Compound; Case; Theory; Remark; Core-level C 1s binding-energy shift (relative to C bonded to 3 H and C in gaseous SiH3(NEt2), after adding the adsorbate-free surface's work function) [eV]; Final-state (screening) part of the C 1s shift (relative to C bonded to 3 H and C in gaseous SiH3(NEt2), after adding the adsorbate-free surface's work function) [eV]
0.25 ML O(hcp)/Ru(0001)-(2×2); "C atom (in C4H11NSi; bonded to 3 H and C; 3.3 Å above the adsorbate-free surface's top heavy atom) of reacted SiH3(NEt2) (split into C4H11NSi (on O and Ru) and 2 × H (on Ru)), coverage 0.99 per nm²"; r2SCAN ΔSCF on r2SCAN+rVV10 geometries; "not checked against measurements; other products may be lower; the hole is probably overscreened in this small cell"; -0.32; -1.56